compound & system & method & E_surf [J/m2] \\
\hline
TiN (titanium nitride) & (1 1 0) face, 6.0 Å thick film & MEAM (force field) & 2.62 \\
antifluorite Na2Te (1 1 1) & 8.2 Å thick film & LDA & 0.24 \\